- SrBiSbO6 (P312): WC average volume per atom 15.6 Å^3/atom
- rhombohedral GeSb2SeTe3 (R3m, No. 160): LDA lowest ω_opt(Γ) (< 0 if imaginary) 44.43 1/cm